First-principles data

Q: What does HSE06 hybrid DFT give for a neutral Pt self-interstitial in barium calcium platinum boride (Ba2CaPt7B2) (space group C2/m) (vs. pure elements, 36 atoms/cell) (remark: doubtful: it includes the strain energy of another functional's geometry)?
A: The formation energy is 3.77 eV.

Task: estimate the r2SCAN+D3(BJ) result for a neutral Ti-site vacancy in cesium titanium telluride (CsTiTe2) (space group C2/c) (vs. pure elements, 32 atoms/cell) (remark: doubtful: it includes the strain energy of another functional's geometry).
Answer: formation energy 2.53 eV

Q: What does r2SCAN meta-GGA give for a neutral S interstitial in RbKSb2S4 (space group C2) (32-atom cell, from the pure elements)?
A: The formation energy is 0.52 eV.

Task: estimate the SOGGA11 result for a neutral Ag-site vacancy (site 2 of 3) in intermetallic Ag6Cu (space group I4/mmm) (Cu-rich case, periodic cell with 35 atoms) (remark: doubtful: it includes the strain energy of another functional's geometry).
Answer: formation energy 0.54 eV

Q: What does WC give for a neutral Si-site vacancy (3-fold site) in yttrium aluminum silicide (YAlSi2) (space group P-3m1) (vs. pure elements, 32 atoms/cell) (remark: doubtful: it includes the strain energy of another functional's geometry)?
A: The formation energy is 0.13 eV.

Task: estimate the DFT (PBEsol) result for a neutral In-site vacancy (site 1 of 2) in cesium lanthanum indium bromide (CsLaIn2Br6) (space group R3) (vs. pure elements, 30 atoms/cell).
Answer: formation energy 1.00 eV

Task: estimate the r2SCAN meta-GGA result for a neutral Sn-site vacancy (site 2 of 3) in indium tin sulfide (In2Sn3S7) (space group P2_1/m) (vs. pure elements, 48 atoms/cell).
Answer: formation energy 1.28 eV

Q: What does r2SCAN meta-GGA give for a neutral Se-site vacancy in Zn4S2SeTe (space group P-4m2) (vs. pure elements, 32 atoms/cell)?
A: The formation energy is 3.95 eV.

Q: What does MACE-MPA-0 (machine-learned potential) give for a neutral Fe-on-Cr antisite in intermetallic WCrFeAl (space group F-43m) (vs. pure elements, 32 atoms/cell)?
A: The formation energy is -0.51 eV.

Task: estimate the PET-OMat-S (machine-learned potential) result for a neutral Li interstitial in hexagonal Ge2Bi2Te5 (space group P-3m1) (36-atom cell, from the pure elements) (remark: doubtful: it includes the strain energy of another functional's geometry).
Answer: formation energy -1.14 eV

Task: estimate the DFT (PBEsol) result for a neutral Al-on-Hf antisite in YHfNi2Al4 (space group Amm2) (32-atom cell, from the pure elements).
Answer: formation energy 1.05 eV

Task: estimate the r2SCAN meta-GGA result for a neutral Ta-on-V antisite (site 2 of 2) in VHfTaC3 (space group P3m1) (48-atom cell, from the pure elements).
Answer: formation energy -0.67 eV

Task: estimate the r2SCAN+SOC result for a neutral Nb-on-Mo antisite in intermetallic Nb3Mo3AgAl (space group R3) (vs. pure elements, 32 atoms/cell) (remark: doubtful: it includes the strain energy of another functional's geometry).
Answer: formation energy -0.04 eV

Task: estimate the DFT-LDA result for a neutral H interstitial in SnGe2STe2 (space group Pm) (24-atom cell, from the pure elements) (remark: doubtful: it includes the strain energy of another functional's geometry).
Answer: formation energy 0.96 eV

Task: estimate the vdW-DF3-opt2 result for a neutral S-site vacancy in Cu3NbS3Se (space group R3m) (vs. pure elements, 32 atoms/cell) (remark: doubtful: it includes the strain energy of another functional's geometry).
Answer: formation energy 4.06 eV

Task: estimate the r2SCAN-L result for a neutral Ca-on-Ag antisite (9-fold site) in Ca5Ag3 (space group Fmmm) (32-atom cell, Ag-rich) (remark: doubtful: it includes the strain energy of another functional's geometry).
Answer: formation energy 2.43 eV